Calculated properties

Crystal, Space group, Case, Functional, Remark, Result
tetragonal MgHfNi₂Bi₂, I4̄2d, electron transport, r²SCAN+SOC, "The undoped crystal's own electrons and holes change the coefficient by 10 μV/K or more up to 10¹⁸ per cm³ at 300 K, up to 10²⁰ at 600 K and up to 10²⁰ at 900 K, and the second set's often at heavier doping and lower temperature too. Those values, of which some even have their sign reversed, hang on the gap, and on giving electrons and holes the same relaxation time. HSE06 gives these bands a gap of 0.26 eV", absolute Seebeck coefficient S(T = 600 K) at doping level N = 1e+18 cm⁻³ 18 μV/K; absolute Seebeck coefficient S(T = 600 K) at doping level N = 1e+19 cm⁻³ -121 μV/K; absolute Seebeck coefficient S(T = 600 K) at doping level N = 1e+20 cm⁻³ -297 μV/K; absolute Seebeck coefficient S(T = 600 K) at doping level N = 1e+21 cm⁻³ -135 μV/K
trigonal NiGeF₆, P3̄1c, temperature: 300 K, r²SCAN+U, -, median heat-carrier MFP 36 nm; median v_g (heat carriers) 2.8 km s⁻¹; thermal-conductivity-weighted median phonon lifetime 11 ps